Calculated properties

r²SCAN gives Cu2Pt2Co in R-3m an elastic stiffness constant C13 of 126.5 GPa, an elastic stiffness constant C33 of 331.5 GPa, an elastic stiffness constant C44 of 60.52 GPa, a maximum atom-resolved spin moment of 2.093 μ_B, a Poisson's ratio (Voigt–Reuss–Hill average) of 0.323 and a polycrystalline P-wave velocity of 4.660 km s⁻¹.

HSE06 predicts that a (110)-oriented surface of Pd3HfSc2Ge3 in Amm2 (thickness t = 7.3 Å) (remark: doubtful: it includes the strain energy of another functional's geometry) has a surface energy γ of 1.85 J m-2.

r²SCAN predicts that a neutral Bi vacancy in RbGaBiH in P3m1 (36-atom cell) has an avg. 1NN radial relaxation around the defect (+ outward, − inward) of -0.239 Å and a maximum host-atom displacement Δr_max of 0.317 Å.

PBEsol predicts that a neutral copper-site vacancy (VCu) (site 4 of 5) in Bi3Sn3Cu5Au in P3m1 (supercell size: 36 atoms) has an electronic DOS in a window of about ±0.4 eV centered on the Fermi energy of 0.396 states/eV per atom.